DFT results

Ag4AuRu3(SO4)8 [P-1] was studied in DFT (r2SCAN) (remark: the magnetic order is undecided), where its magnetic moment equals 0.1 μB per atom. Within r2SCAN+rVV10, Rb2UO2Cl4·2H2O [P-1] is found to have a magnetic moment of 0.0 μB per atom. Within DFT (r2SCAN), Er7Os4Ag3 [P4/mmm] (remark: 4f moments left out) is found to have a magnetic moment of 0.0 μB per atom. Ta3SeI4Br3 [P6_3mc] was studied in r2SCAN+rVV10, where its magnetic moment equals 0.0 μB per atom. Ag23Hg(CO4)(AsO4)7 [P1] was studied in DFT (r2SCAN), where its magnetic moment equals 0.0 μB per atom. Ni29Ir2O32 [C2/m] was studied in r2SCAN+U, where its magnetic moment equals 0.1 μB per atom. trigonal Se [P3_121] was studied in r2SCAN+rVV10, where its magnetic moment equals 0.0 μB per atom. Within r2SCAN+rVV10, Li2V7Si4S16 [P1] is found to have a magnetic moment of 0.0 μB per atom. Rb3Zr2I7 [P-1] was studied in r2SCAN+rVV10, where its magnetic moment equals 0.0 μB per atom. NbV9O10 [I4_1/a] was studied in r2SCAN+U, where its magnetic moment equals 0.0 μB per atom. Within r2SCAN+U, LiCaMg4Cr4Si5O20(AsO4) [I-4c2] is found to have a magnetic moment of 0.0 μB per atom. CaPd3Ti4O12 [Im-3] was studied in DFT (r2SCAN), where its magnetic moment equals 0.0 μB per atom. Within DFT (r2SCAN), Mg4Cd4Zn7GeSe16 [C2] is found to have a magnetic moment of 0.0 μB per atom. Within DFT (r2SCAN), CsNa2 [Fd-3m] is found to have a magnetic moment of 0.0 μB per atom. Within DFT (r2SCAN), orthorhombic GdScO3 is found to have a magnetic moment of 0.0 μB per atom. Ni3MnO4 [I4/mmm] was studied in r2SCANh, where its magnetic moment equals 0.0 μB per atom.